First-principles data

r2SCAN+rVV10 gives the (100) surface of Ti2CuH2 in I4/mmm (4.7 Å film) a DOS near EF (about ±0.2 eV) of 0.763 states/eV per atom.
r²SCAN gives SmOF in R-3m (remark: doubtful: the cells may be in different spin or electronic states, so their differences needn't come from the stated change) a DOS near EF (about ±0.2 eV) of 1.496 states/eV per atom.
r²SCAN gives the SnZrHf (100) surface in P4/nmm (10.2 Å film) a DOS near EF (about ±0.2 eV) of 1.088 states/eV per atom.
GGA-PBEsol gives the Sn₂NiAuPd (11-20) surface in P3m1 (6.6 Å film) (remark: doubtful) a DOS near EF (about ±0.2 eV) of 0.483 states/eV per atom.